| Formula | Case | Functional | TS Ni···C distance (bond cleavage) [Å] | Magnitude of the imaginary frequency at the transition state in the rigid-slab approximation [cm⁻¹] | Total net Bader charge of the adsorbed species in the TS geometry [e] | Zero-point vibrational energy correction to the forward reaction barrier [eV] |
|---|---|---|---|---|---|---|
| bond scission in Ni(CH2CHCH2)2* to give Ni(CH2CHCH2)* and CH2CHCH2* on Si-terminated NiSi2(111) with a pre-existing H adlayer of 7.8 atoms per nm² | 1.15 nm² cell | rev-vdW-DF2 | 3.01 | 65 | -1.21 | -0.01 |